{"formula": "Tl2ZrO3", "sg": "Pnma", "xc": "HSE", "computed band gap [eV]": 2.70}
{"formula": "monoclinic Au14GdNaSe16", "sg": "C2/m", "xc": "r²SCAN+rVV10", "remark": "the magnetic order is undecided", "maximum on-site magnetic moment [μB]": 6.96, "saturation magnetic polarisation Js [T]": 0.11, "FM stabilisation energy against the most favourable competing order [meV per magnetic atom]": -2}
{"formula": "Bi2O3", "sg": "I213", "case": "(111) surface", "xc": "r²SCAN", "remark": "perhaps lowered by a distortion", "E_surf [J m⁻²]": 0.40}
{"formula": "monoclinic WSiO5", "sg": "C2/c", "xc": "derived from a search for surface states (r²SCAN)", "bulk bandgap retention at the surface with a semilocal functional [%]": 85}